Computed values

crystal; system; theory; remark; transition-state energy relative to the separated reactants [eV]; E_TS − E_IS, with the adsorbed state as initial state (IS) [eV]; shift of the transition-state energy by the inhibitor, inhibited less uninhibited surface, each at its best site [eV]
amorphous SiO₂ with 4.1 OH/nm²; "reaction O-H* + RuCp2 → O-Ru(C5H5)* + CpH (RuCp2 = bis(cyclopentadienyl)ruthenium) at a full inhibitor layer of trimethoxy(propyl)silane (bound by Si(nPr)(OMe)3 + H* → SiC5H13O2* + CH4O; 2.8 per nm²), A = 1.45 nm² per cell"; rev-vdW-DF2//r²SCAN+rVV10; "not checked against measurements; from a constrained structure, not a true saddle; one patch of a glass that a learned potential made; the slab has a lower form"; 5.22; 5.70; 4.57